formula; space group; case; functional; remark; result
monoclinic HfO2(-111) hydroxylated to 2.3 bridged and 2.3 terminal OH groups/nm²; -; "S atom (in F3S; bonded to 3 F, and to O of the surface) of reacted SF4 (split into F3S (on O) and F (on Hf)), surface concentration Γ = 0.76 nm⁻²"; PBEsol ΔSCF on r2SCAN+rVV10 geometries; "not checked against measurements; other products may be lower; less sure, as electrons probably drifted into a level that the hole pulls down"; shift in S 2p3/2 core ionisation energy relative to sulfur attached to 4 F in SF4 gas -3.14 eV
amorphous In-Zn-O with In:Zn = 1:5; -; "O atom (bonded to 3 In and 1 Zn; to 2 In and 1 Zn without the defect; 2.93 Å from the defect) at interstitial H (charge -1; as a hydroxyl; nearest metals Zn at 2.4 Å, Zn at 2.4 Å, In at 2.6 Å, Zn at 2.7 Å and In at 2.9 Å)"; HSE06 on r2SCAN geometries; "such values missed their lab check; a learned potential made the glass; it may ionize in a larger cell; metals trap two of the electrons, and in HSE06 such forms are almost never as stable as charge +1"; ¹⁷O quadrupolar coupling constant C_Q 2.95 MHz
diamond cubic silicon; -; Ga–In complex (Ga_Si–In_Si), total magnetic moment 0 μB for q = 0 and 1 μB for q = -1; DD-r2SCAN; such values missed their lab check; "emission FWHM at 0 K for electron capture in charge state 0 0.16 eV; photoluminescence linewidth at 0 K for recombination of a valence-band hole with the defect in charge state -1 0.12 eV"
the reaction Pt(CH3)2(CO)2* → Pt(CH2)(CH3)(CO)2* + H* on Si-terminated PtSi(011) (axes b < a < c) precovered with 5.7 Cl per nm²; -; 1.58 nm² cell; RPBE//rev-vdW-DF2; "the surface itself rearranges; it binds differently on the clean surface"; ΔΔE_TS (covered − clean, each vs. gas phase) 2.17 eV
Ta (tantalum); Im-3m, cubic; free-standing wire, 2.04 nm across and running along [100],, temperature 300 K, axial current flow, 60 atoms in the 1D unit cell; RPBE on rescaled r2SCAN geometries; not checked against measurements; "ballistic conductance G with a rigid -0.2 eV shift of the Fermi level 55.4 G₀; ballistic conductance G with a rigid -0.1 eV shift of the Fermi level 54.1 G₀; ballistic conductance G with a rigid +0.1 eV shift of the Fermi level 50.8 G₀; ballistic conductance G with a rigid +0.2 eV shift of the Fermi level 52.1 G₀"
uncovered (0001) surface of the hexagonal phase of La2O3; -; ordered monolayer of the thiol C6H6S (R-SH → RS* + H*, R = phenyl, H* on a surface anion), packing density 4.99 molecules/nm², 2 per supercell; BEEF-vdW on rev-vdW-DF2 geometries; "not checked against measurements; includes a rearrangement of the surface"; per-molecule reaction energy ΔEr (from the uncoated surface and gaseous reactant, ΔEr < 0 favorable) -0.68 eV
Mg_i in amorphous Ti35Al15N50; -; largest-void insertion with ionic relaxation, mean of the per-site values; DFT (r2SCAN); a learned potential made the glass; "QTAIM charge of Mg at the equilibrium position 1.69 e; VB(Mg), relaxed site 5.3 Å³; magnetic moment of Mg at its equilibrium site 0 Bohr magnetons; first-neighbour distance of the Mg atom at its local energy minimum 2.07 Å"
the reaction HCl* → Cl* + H* on Ni-terminated δ-Ni2Si(100) (axes b < a < c) precovered with 5.7 Cl per nm²; -; 1.05 nm² cell; harmonic transition-state theory on RPBE//rev-vdW-DF2; any barrier to entering the layer is left out; log10 of the reactive uptake coefficient at 300 °C, excluding site blocking by the layer -2.6
clean Mo(110); -; Co atom (bonded to 3 C and N, and to 3 Mo of the surface) of intact adsorbed Co(CO)3(NO), surface concentration Γ = 0.89 nm⁻²; RPBE ΔSCF on r2SCAN+rVV10 geometries; "not checked against measurements; less sure for a transition metal in a compound"; ΔBE(Co 2p3/2) vs. Co bonded to N and 3 C in Co(CO)3(NO)(g) (adsorbate-free surface work function added) -3.87 eV
wurtzite zinc oxide; P63mc, hexagonal; substitutional Re on the Zn site, total magnetic moment 1 μB for q = +4 and 2 μB for q = +3; hybrid DFT (HSE06); "an unsure charge correction; such energies were too low in their lab check"; "vertical luminescence energy for conduction-band electron capture, initial defect charge +4 1.42 eV; vertical optical transition energy for hole ionization at q = +4 1.13 eV"
clean Cu(100); -; "surface Cu atom (bonded to 8 Cu, and to Cl of the adsorbate; 0.1 Å above the adsorbate-free surface's top heavy atom; one of 3 alike) beside reacted HCl (split into Cl (on Cu) and H (on Cu)), surface concentration Γ = 0.99 nm⁻²"; r2SCAN on r2SCAN+rVV10 geometries; other products may be lower; "ground-state q_Bader(Cu) 0.12 e; Q_Bader of Cu (final state, incl. core-hole charge) 0.60 e"
Ru(cyclo[CCHCHCHCH])Cp adsorbed on Al/Ru-terminated RuAl(110); -; -; r2SCAN+rVV10//rev-vdW-DF2; "the same calculation in rev-vdW-DF2 missed its lab check; an adsorbate's ring lies on the surface, and has nearly left its metal; the slab's lower magnetic state isn't used"; formation energy relative to Ru(s), CH4(g) and H2(g) 10.99 eV
gas-phase ligand exchange PtH(CH3)2Cp + SiH4 → PtH2(CH3)Cp + SiH3CH3; -; -; ωB97X-D3(BJ); -; "interatomic distance R(Pt-H) of the newly created bond in the first product 1.54 Å; Pt–H Mayer bond order in the first product (new bond) 0.88; Hirshfeld atomic charge of platinum in product 1 0.34 e; newly formed Si–C bond distance in product 2 1.87 Å; Mayer bond order (MBO) of the newly formed Si–C bond in the second product 1.10; Si Hirshfeld charge (product 2) 0.31 e"
amorphous In-Ga-Zn oxide (In:Ga:Zn = 3:2:1); -; O atom (bonded to 3 In and 1 Ga at 2.10 to 2.18 Å), defect-free, quenched sample 3; LAK on r2SCAN geometries; "such values missed their lab check; a learned potential made the glass"; ¹⁷O quadrupolar coupling constant C_Q 1.70 MHz
β-Si3N4(0001) with 6.0 OH and 6.0 NH per nm²; -; "surface O atom (bonded to Si, and to B of the adsorbate; accepting an H bond from N; level with the adsorbate-free surface's top heavy atom) beside intact adsorbed BF3, coverage 0.67 per nm²"; r2SCAN on r2SCAN+rVV10 geometries; "the surface is metastable, as it has a lower form; a bond of the surface opens"; "ground-state q_Bader(O) -1.59 e; Q_Bader of O (final state, incl. core-hole charge) -0.91 e"
dysprosium-doped AlN, hexagonal BN-like polymorph with planarity enforced, 25% cation-site doping; -; fully relaxed, single Al36Dy12N48 SQS; DFT (r2SCAN); not checked against measurements; E − Ewz 258.5 meV per formula unit
rupture of the Si–N bond of Si(OH)3-NHSi(OH)3 (a molecular model of silicon nitride) by the OH⁻ anion together with the N(CH3)4⁺ cation in water; -; reactants plus 3 explicit H2O, preformed etchant complex conc. 1 M, associative mechanism; ωB97M-V/SMD//B3LYP-D4; this method missed its lab check; free energy of the product complex with respect to the isolated reactants at 25 °C -68.3 kJ mol⁻¹
amorphous In2O3; -; "In atom (bonded to 5 O; 3.42 Å from the defect) at an O vacancy (charge 0; the missing O was bonded to 4 In; nearest metals In at 1.7 Å, In at 2.0 Å, In at 2.3 Å, In at 2.7 Å and In at 3.4 Å)"; DFT (r2SCAN); "not checked against measurements; a learned potential made the glass; with the core hole its sign may differ"; "In 1s binding energy shift in the initial-state approximation, relative to the In mean in the pristine film 0.37 eV; defect-induced initial-state shift in the In 1s binding energy of the same atom 0.10 eV"
Ru(0001), with a quarter layer of O in hcp hollows (2×2); -; "band of the rock of CH3 bonded to Si (the highest in wavenumber of 3 such; 3 modes per cell) at the reacting site after the step SiMe3(NMe2) → SiMe3* + NMe2*, 1.0 nm² cell"; DFT (PBEsol); "not checked against measurements; the product may have lower forms"; infrared intensity I⊥ (per cell, field perpendicular to the surface plane) 95 km/mol
monoclinic zirconia; P21/c, monoclinic; substitutional Ag on the Zr site, q = 0, S = 1/2, approximately C1 symmetry; hybrid DFT (HSE06); a lower, rearranged state exists; "N↑ − N↓ summed over all Ag atoms 0.00 electrons; N↑ − N↓ summed over all O atoms 1.03 electrons; N↑ − N↓ summed over all Zr atoms -0.03 electrons"
TiSi (titanium monosilicide); Pnma, orthorhombic; substitutional Pt on the Ti site; optB86b-vdW on r2SCAN geometries; not checked against measurements; Pt impurity formation energy, referenced to bulk Pt and bulk Ti 1.90 eV
α-cristobalite SiO2(101) with 4.9 single silanols per nm²; -; "O atom (in C8H24N4O3Ta; bonded to 2 O) of the adsorbed product of the step O-Ta(NMe2)4* + O3 → O-Ta(NMe2)3(NMeCH2-OOOH)* (earlier: Ta(NMe2)5 binds at O-H and loses NMe2 as HNMe2), coverage 0.61 per nm²"; PBEsol ΔSCF on r2SCAN+rVV10 geometries; "its lab check passed, but had no case like this; the product may have lower forms; less sure, as electrons probably drifted into a level that the hole pulls down"; "BE(O 1s) relative to E_vac of the surface prior to adsorption (single-line experimental calibration) 539.88 eV; O 1s chemical shift referenced to the substrate's own O 1s line 1.93 eV"
(100) facet of HfF4; -; ligand transfer F* + Si(CH3)3(NMe2) → NMe2* + SiF(CH3)3, which hands NMe2 to a top Hf atom (originally bonded to 6 F), 1.52 nm² supercell; r2SCAN+rVV10; "this method missed its lab check on barriers; a lower path may exist"; "E(TS) − E(adsorbed state) 1.46 eV; TS energy relative to separated reactants -0.40 eV; reverse barrier from the adsorbed products 0.83 eV; overall activation barrier including product desorption (maximum energy increase from any state to a subsequent one) 1.48 eV"
thermal ALD of W on W(110) using WCl5 and H2O; -; doses: 10 Pa for 2 s then 100 Pa for 10 s, with 5 s purges; a mean-field microkinetic model on RPBE//rev-vdW-DF2 (worse than guessing on published processes); "this model missed its lab check; saturation is unsure, as dense layers rebuild the surface; no growth of W; that may be false, as this functional puts deposition too far uphill"; "net W atom uptake per ALD cycle at 100 °C 0.00 atoms/nm²; net W atom uptake per ALD cycle at 200 °C 0.00 atoms/nm²; net W atom uptake per ALD cycle at 300 °C 0.00 atoms/nm²"
SiGe (F-43m) with V replacing 3.12% of the Ge atoms (7.3×10²⁰ cm⁻³); -; ordered alloy phase, periodic dopants in the neutral charge state, undoped r2SCAN lattice vectors, spin-orbit effects omitted; LAK on r2SCAN geometries; not checked against measurements; "CBM-referenced L-valley energy of the dopant-free host 0.451 eV; change from undoped to doped in the band-edge-referenced energy of the L conduction valley 0.005 eV"
hydroxylated α-Al2O3(0001) surface (15.3 bridging OH nm⁻²); -; "reaction O-AlMe2* + N2O → O-AlMe(OMe)* + N2 (oxidant's insertion; following O-H* + AlMe3 → O-AlMe2* + CH4; the grafted Al is bonded to one O and one OH of the surface), 1.37 nm² supercell"; transition-state theory on rev-vdW-DF2//r2SCAN+rVV10; not checked against measurements; "log10(rate/s⁻¹) per free site from the gas at 1 Torr, 100 °C -11.9; log10(rate/s⁻¹) per free site from the gas at 1 Torr, 200 °C -8.9; log10(rate/s⁻¹) per free site from the gas at 1 Torr, 300 °C -6.8; log10(rate/s⁻¹) per free site from the gas at 1 Torr, 400 °C -5.4; log10 k (s⁻¹) for barrier crossing from the adsorbed state, 100 °C -6.0; log10 k (s⁻¹) for barrier crossing from the adsorbed state, 200 °C -2.2"
LaCl3(10-10); -; reaction La(N2H4)2* + 3 Cl* → La vacancy + LaCl3(N2H4)2(g) at a top La atom (originally bonded to 8 Cl), 1.96 nm² cell; HSE06-D3(BJ)//r2SCAN+rVV10; "not checked against measurements; a state may be metastable"; E_des of the etch product 4.59 eV
Ge(100)-2×1 saturated with one SH and one H per dimer (SH groups aligned on one side of the row); -; band of the symmetric Si-C stretch of CH3 bonded to Si (one mode per cell) at the reacting site after the step S-H* + SiMe3(NMe2) → S-SiMe3* + HNMe2, 1.3 nm² surface cell; rev-vdW-DF2; "not checked against measurements; the product may have lower forms"; infrared intensity I⊥ (per cell, field perpendicular to the surface plane) 8.8 km/mol
bare Ir(111); -; "Cl atom (bonded to In, and to Ir of the surface; one of 2 alike) of intact adsorbed InCl3, coverage 0.98 per nm²"; PBEsol ΔSCF on r2SCAN+rVV10 geometries; "its lab check passed, but had no case like this; at best metastable, as a reacted form is lower"; EB(Cl 2p3/2) (EF = 0, calibrated to one experimental line) 197.90 eV
intermediate complex in the ligand exchange MoBr4 + Al(CH3)3 → Mo(CH3)Br3 + Al(CH3)2Br in the gas phase; -; 2S + 1 = 3, old and new bonds coexisting; r2SCAN-D4//ωB97X-D3(BJ) (ωB97X-V for some structures); not checked against measurements; enthalpy change from the free reactants at 298 K -70.2 kJ mol⁻¹
GaAs(110) slab, initially bare, with F surface coverage of 3.0 atoms per square nanometre; -; reaction F(g) → F(surface), 1.35 nm² supercell; RPBE//r2SCAN+rVV10; "r2SCAN+rVV10 missed its lab check on metals; a rebuilt layer, which a real surface needn't reach"; mean reaction energy between zero coverage and this coverage -4.20 eV
clean Nb(110); -; reaction CoCp(CO)2 → Co(C5H5)(CO)* + CO* (dissociative adsorption), 1.23 nm² supercell; RPBE//r2SCAN+rVV10; not checked against measurements; "E_ads of the unreacted molecule (negative = bound) -3.18 eV; overall reaction energy, from the separated reactants to the product -3.07 eV; product energy referenced to the separated reactants, at the energetically preferred site found -3.38 eV"